DFT results

Q: What does r2SCAN meta-GGA give for self-trapped holes (a peroxide at charge +2) in amorphous In-Ga-Zn oxide (In:Ga:Zn = 2:3:1) (charge +2, as a peroxide ion, with O bonded to Zn at 1.89 Å, Ga at 1.94 Å, and O bonded to In at 2.07 Å) (remark: a learned potential made the glass)?
A: The length of the O-O bond is 1.491 Å, the highest harmonic vibrational frequency of the defect atoms (host fixed) is 874 cm-1 and the mean atoms-in-molecules (AIM) charge of that oxygen is -0.66 e.